Computed values

HSE06-D3(BJ)//r²SCAN+rVV10 predicts that the reaction H* + H* → H2(g) (recombinative desorption) at two neighbouring rebonded atoms at a step's foot (Si-H and Si-H) on Si(001)-(2×1):Cl surface with SB steps of the rebonded type, bare only at the reaction site (4.73 nm² surface cell) (remark: r2SCAN+rVV10 missed its lab check on barriers) has an activation energy barrier (Ea) of 2.32 eV, a reverse barrier height with respect to the products in their adsorbed state of 0.03 eV and a max(Ej − Ei) over all states i and later states j of the reaction path, including the desorbed state of 2.37 eV.
r²SCAN+rVV10 predicts that the etch step (*O)3Ge(OH) + HF(g) → (*O)3GeF + H2O(g) (HF replacing OH; Ge in place of the reacting Si atom) on α-cristobalite SiO2(101) with 4.9 single silanols per nm² (1.63 nm² cell) (remark: this method missed its lab check on barriers) has a forward barrier from the adsorbed state of 0.87 eV, a saddle-point energy relative to the separated-reactant asymptote of 0.20 eV and an energy barrier for the back reaction from the adsorbed product complex of 1.02 eV.